Crystal, Case, Theory, Smallest bond length between Ru of the adsorbate and Al of the surface [angstrom], Smallest bond length between C of the adsorbate and Al of the surface [angstrom], Smallest bond length between O of the adsorbate and Al of the surface [angstrom], Longest ruthenium-carbon bond length in the adsorbate [angstrom], Longest C-C bond length in the adsorbate [angstrom], Longest carbon-oxygen bond length in the adsorbate [angstrom]
Ru(tmm)(CO)3 adsorbed on Al-terminated RuAl(100), tmm: trimethylenemethane, rev-vdW-DF2, 3.12, 2.04, 2.06, 2.32, 1.49, 1.20